Simulation summary

the gas-phase dissociative electron attachment e⁻ + RhCp → Rh⁻ + Cp; ωB97M-V//ωB97X-D3(BJ) (remark: not checked against measurements; an atom's spin-orbit lowering may be too small); 0 K thermochemical threshold energy 2.29 eV
e + MoSF4 → F + MoSF3+ + 2e (dissociative ionization, gas phase); B2GP-PLYP-D3(BJ)//ωB97X-D3(BJ) (remark: not checked against measurements); 0 K thermochemical threshold energy 12.83 eV
gas-phase dissociative electron attachment e⁻ + ScMe2(OH) → ScMe(OH)⁻ + CH3; ωB97M-V//ωB97X-D3(BJ) (remark: not checked against measurements); 0 K thermochemical threshold energy 2.28 eV
e + Zr(GeH3)Cl3 → GeH3 + ZrCl3+ + 2e (dissociative ionization, gas phase); PBE0-D3(BJ)//ωB97X-D3(BJ) (remark: not checked against measurements); 0 K thermochemical threshold energy 10.13 eV
the gas-phase dissociative ionization e⁻ + CF3CH=CF2 → CF2=CH + CF3⁺ + 2 e⁻, parent molecule: 1,1,3,3,3-pentafluoropropene; CCSD(T)//ωB97X-D3(BJ); 0 K thermochemical threshold energy 13.81 eV
gas-phase dissociative electron attachment e⁻ + SnMeCl → SnCl + CH3⁻; CCSD(T)//ωB97X-D3(BJ) (remark: not checked against measurements); 0 K thermochemical threshold energy 2.32 eV
gas-phase dissociative electron attachment e⁻ + ScCl2(NEtMe) → ScCl(NEtMe)⁻ (rearranged) + Cl; r2SCAN-D4//ωB97X-D3(BJ) (remark: not checked against measurements); 0 K thermochemical threshold energy 4.53 eV
dissociative attachment of a free electron to HfClBr2 (gas phase, products HfClBr⁻ and Br); ωB97M-V//ωB97X-D3(BJ) (remark: not checked against measurements); 0 K thermochemical threshold energy 2.97 eV